Computed values

Formula & Symmetry & System & Theory & Surface energy [J/m²] \\
\hline
MgZr$_3$N(110) & Pm$\bar{3}$m, no. 221 & - & DFT-r2SCAN & 2.05 \\
LiGaCl4 & P21/c & (110) surface & DFT-r2SCAN & 0.08 \\
HoNiIn$_5$(113) & P4/mmm, no. 123 & no spin & r2SCAN+rVV10 & 1.00 \\
LaPtGe(110) & I4$_1$md, no. 109 & - & DFT-r2SCAN & 1.07 \\
SrPd$_2$Au$_4$(310) & I4/mmm, no. 139 & - & DFT-r2SCAN & 1.04 \\
SrZnO$_2$(102) & Pnma, no. 62 & - & r2SCAN+rVV10 & 1.35 \\
LiCo$_6$Ge$_6$(10$\bar{1}$0) & P6/mmm, no. 191 & - & DFT-r2SCAN & 1.56 \\
BiScTe3 & R3m & (01-18) surface & DFT-r2SCAN & 0.32 \\